1. the gas-phase dissociative electron attachment e⁻ + SbHBr → SbH + Br⁻: B2GP-PLYP-D3(BJ)//ωB97X-D3(BJ) (remark: not checked against measurements) thermodynamic threshold (T = 0 K) -0.62 eV
2. IGZO (P2/m, no. 10), antisite Zn on the In sublattice (Zn_{In}), Ga and Zn ordered in rows, charge -1, on the In site with 6 O at 2.15 to 2.21 Å, atom: In with 6 O at 2.16 to 2.24 Å, 3.2 Å from the defect: HSE06 ΔSCF on r2SCAN geometries (remark: such values missed their lab check, which had only other elements) indium 3d core-electron binding energy minus its value at the same site in the defect-free lattice -0.38 eV, In 3d XPS chemical shift vs. the mean of all indium sites in the defect-free crystal -0.36 eV